Calculated properties

Task: estimate the EAM (force field) result for monoclinic TiTa$_2$Mo$_4$ in C2/m.
Answer: lowest ω$_{opt}$(Γ) (< 0 if imaginary) 110.1 cm⁻¹

Q: What does PET-OMat-S (machine-learned potential) give for NbCo4Pt in F-43m?
A: The lowest ω$_{opt}$(Γ) (< 0 if imaginary) is 99.33 cm⁻¹.